Simulation summary

Task: estimate the r2SCAN result for MnSr2Si2O7 in P-421m.
Answer: magnetic moment 0.0 μB per atom